Calculated properties

At the r2SCAN + spin-orbit coupling level, Co$_{2}$Ni$_{3}$Rh [C2/m] shows a MCA constant of 0.59 MJ/m³, a magnetic anisotropy ΔE of 0.050 meV per magnetic atom, an anisotropy field of 1.2 T, a hardness parameter κ of 0.70 and a theoretical limit of the magnetic energy product (BH)_max of 299 kJ/m³.
At the r2SCAN + spin-orbit coupling level, Ca$_{2}$Co$_{6}$P$_{5}$ [I4/mmm] shows a MCA constant of -0.15 MJ/m³ and a magnetic anisotropy ΔE of -0.080 meV per magnetic atom.
According to r2SCAN + spin-orbit coupling, Mn$_{3}$GeC [Cmcm] has a MCA constant of 0.055 MJ/m³ and a magnetic anisotropy ΔE of 0.0067 meV per magnetic atom.
According to r2SCAN + spin-orbit coupling, FeRh$_{8}$ [I4/mmm] has a MCA constant of 1.91 MJ/m³ and a magnetic anisotropy ΔE of 1.5 meV per magnetic atom.